DFT results

crystal; space group; system; functional; result
Sc6OsTe2; P-62m; -; HSE12s; N(E) within ~0.4 eV of EF 0.715 states/eV per atom
(100)-oriented Li2CdSiS4 surface; I-4; 14.0 Å thick film; r2SCAN; conduction band minimum below the vacuum level 2.8 eV